Simulation summary

OFR2 run on ReIr3 (P63/mmc) (remark: doubtful: it includes the strain energy of another functional's geometry) finished: ΔHf = -0.1 eV atom⁻¹
r2SCAN meta-GGA run on Na3Eu2BiS6 (C2/m) finished: ΔHf = -1.5 eV atom⁻¹
r2SCAN meta-GGA run on ordered Zn1.5Cd0.5InPN4 (P1) finished: ΔHf = -0.4 eV atom⁻¹
DFT (PBEsol) run on Sc4SbTe4 (C2/m) finished: ΔHf = -1.2 eV atom⁻¹
rev-vdW-DF2 run on TaRu2Cu (I-4m2) (remark: doubtful: it includes the strain energy of another functional's geometry) finished: ΔHf = 0.0 eV atom⁻¹
mBEEF run on A15 V3Pb (Pm-3n) finished: ΔHf = 0.1 eV atom⁻¹
SCAN+rVV10 run on ordered SrZnGe0.5Sn0.5 (P-6m2) finished: ΔHf = -0.6 eV atom⁻¹
r2SCAN+rVV10 run on In2PbCl6 (R3) (remark: doubtful: it includes the strain energy of another functional's geometry) finished: ΔHf = -1.3 eV atom⁻¹
r2SCAN meta-GGA run on YAgS2 (P212121) finished: ΔHf = -1.6 eV atom⁻¹
PET-MAD-S 1.6 (machine-learned potential) run on ordered CsMg0.5Cd0.5Br3 (Fm-3m) finished: ΔHf = -1.8 eV atom⁻¹
mBEEF run on Mg2AuRh (P4/mmm) finished: ΔHf = -0.7 eV atom⁻¹
PET-MAD-S 1.6 (machine-learned potential) run on Pd7Te (Fm-3m) finished: ΔHf = -0.1 eV atom⁻¹
vdW-DF2 run on BeZn4S3Se2 (R3m) finished: ΔHf = -0.9 eV atom⁻¹
rVV10 run on Ti2Sn3S7Se3 (P3m1) finished: ΔHf = -0.8 eV atom⁻¹
TM run on CuHg2AlS4 (I-42m) finished: ΔHf = -0.4 eV atom⁻¹
r2SCAN+D4 run on CaAgSCl (R-3m) (remark: doubtful: it includes the strain energy of another functional's geometry) finished: ΔHf = -1.7 eV atom⁻¹
DFT (PBEsol) run on Mg3Sc4Rh (P4/mmm) finished: ΔHf = -0.3 eV atom⁻¹
DFT (PBEsol) run on LiCaBN2 (I-4m2) finished: ΔHf = -1.0 eV atom⁻¹
DFT-LDA run on TaPt6Sn (P4/mmm) (remark: doubtful: it includes the strain energy of another functional's geometry) finished: ΔHf = -0.5 eV atom⁻¹
HSE06 hybrid DFT run on PdNi2Al (P4/mmm) finished: ΔHf = -0.6 eV atom⁻¹
DFT-LDA run on Mg3Zn2Cu (Cmmm) (remark: doubtful: it includes the strain energy of another functional's geometry) finished: ΔHf = -0.1 eV atom⁻¹
r2SCAN meta-GGA run on Sc2Te3 (P21/m) finished: ΔHf = -1.4 eV atom⁻¹
MACE-MPA-0 (machine-learned potential) run on NbRuZn (P63/mmc) finished: ΔHf = 0.1 eV atom⁻¹
PET-OMAD-S (machine-learned potential) run on VMo2AlN4 (P3m1) finished: ΔHf = -0.8 eV atom⁻¹